Calculations on Sb₅Sn (R32) with PBE yield a near-Fermi-level density of states (DOS, window half-width ≈ 0.2 eV) of 0.554 states/eV per atom.
Calculations on Rh₂Al (I4/mmm) with PBE+SOC yield a near-Fermi-level density of states (DOS, window half-width ≈ 0.2 eV) of 1.155 states/eV per atom and a mean carrier speed at the Fermi energy of 2.863 10⁵ m/s.
With PBEsol, we obtain for a 2D slab of CuSnO₂ (uniaxial ε = -1.6% along the shortest lattice translation) (remark: doubtful) a near-Fermi-level density of states (DOS, window half-width ≈ 0.2 eV) of 0.240 states/eV per atom.
With LDA, we obtain for WMoN2 (P3m1) (-2.4% biaxial strain in the (0001) plane) a near-Fermi-level density of states (DOS, window half-width ≈ 0.2 eV) of 0.354 states/eV per atom.